First-principles data

[DFT-HSE06] monoclinic KNa2TlBrCl3 (Pm), under biaxial strain of -3% in the (001) plane: calculated band-gap energy = 4.32 eV
[PET-OMAD-S (machine-learned potential)] tetragonal CsLiZnO2 (I-4m2) (remark: without LO-TO splitting): highest phonon wavenumber at q = 0 (without LO–TO splitting) = 486 cm^-1